Calculated properties

Crystal; Space group; System; Theory; Remark; Formation energy [eV]
La13Zn2; P-1; neutral native La interstitial (La_i), 30-site supercell, μ_La at the La-rich limit; HSE06; doubtful: it includes the strain energy of another functional's geometry; 1.14
Ba2Pd4AuGe3; P-4m2; neutral Pd on the Ge site (Pd_Ge) (4-fold site), 30 atoms per supercell, pure elements as reference; PET-OMAD-S (machine-learned potential); -; 0.27
Ga2AlB5N8; Pm; neutral N vacancy (V_N) (site 5 of 8), 32 atoms per supercell, pure elements as reference; HSE06; doubtful: it includes the strain energy of another functional's geometry; 6.67
ordered Cd0.6Zn0.4Te; I-4m2; neutral Zn on the Te site (Zn_Te) (site 3 of 3), 30 atoms per supercell, pure elements as reference; GGA-PBEsol; -; 3.06